1. LiAgIn2Se3S [P1]: HSE12s volume 26.3 Å³/atom
2. Rb2NaTiOF5 [I4mm]: AM05 hole effective mass (harmonic mean over directions) 4.292 m0
3. ordered LaNi4Si0.5Ge0.5 [Immm]: DFT-PBEsol ΔEf -0.52 eV atom⁻¹
4. InBN2 [P-4m2]: DFT (r2SCAN) hole effective mass (harmonic mean over directions) 0.345 m0
5. Cd3HgZn2Te6 [P3m1], at 1 gigapascals: Stillinger-Weber (force field) (remark: without LO-TO splitting) highest optical phonon frequency at Γ 269 cm^-1
6. VInSbF6 [P3], -1% biaxial strain in the (0001) plane: rVV10 calculated bandgap 0.54 eV
7. CaLaIrCu [Amm2]: AM05 volume 22.8 Å³/atom
8. Bi4O2S2TeSe [Cm]: r²SCAN+D3(BJ) mass per unit volume 7.508 g cm⁻³, average nearest-neighbor distance ⟨dNN⟩ 2.445 Å, lattice constant a 11.56 Å, unit cell dimension b 4.180 Å, lattice constant c 10.75 Å, conventional unit cell angle β 104.2 degrees
9. KBa2BiO [P4/mmm]: MACE-MPA-0 (machine-learned potential) single-crystal elastic constant C44 20.00 GPa, Poisson's ratio (Hill) 0.265, polycrystalline longitudinal sound velocity 3.457 km/s, shear sound speed (polycrystalline) 1.955 km/s, Debye temperature derived from elastic moduli 202.9 K
10. GaB2 [P6/mmm]: PBEsol+SOC D(E) averaged from about 0.2 eV below to about 0.2 eV above EF 0.156 states/eV per atom
11. Pd3Al [P63/mmc]: hybrid DFT (HSE06) D(E) averaged from about 0.2 eV below to about 0.2 eV above EF 0.288 states/eV per atom, single-crystal elastic constant C11 221.4 GPa, single-crystal elastic constant C12 150.1 GPa, single-crystal elastic constant C13 135.2 GPa, single-crystal elastic constant C33 275.8 GPa, single-crystal elastic constant C44 -6.78 GPa
12. Mg2CdZnTe4 [Cm]: BEEF-vdW volume 34.3 Å³/atom
13. Ti2VMoSi4 [Pmm2]: PET-OMat-S (machine-learned potential) softest optical mode frequency at q = 0 (negative if unstable) 126.1 cm^-1
14. HfTi2Zn [P4/mmm]: DFT (r2SCAN) D(E) averaged from about 0.2 eV below to about 0.2 eV above EF 0.984 states/eV per atom, direction-averaged Drude plasma frequency 3.216 eV, intraband plasma frequency ωp (E ∥ ab) 3.212 eV, unscreened plasma frequency along c 3.226 eV, (ρλ)_avg over directions 14.70 10⁻¹⁶ Ω m², in-plane ρλ product 14.54 10⁻¹⁶ Ω m²
15. Y2Pt2In [Immm]: r²SCAN+D3(BJ) D(E) averaged from about 0.2 eV below to about 0.2 eV above EF 0.517 states/eV per atom
16. Ba2Ag2SeTeF2 [P4mm], +3% biaxial strain in the (100) plane: PBEsol+D3(BJ) volume 22.5 Å³/atom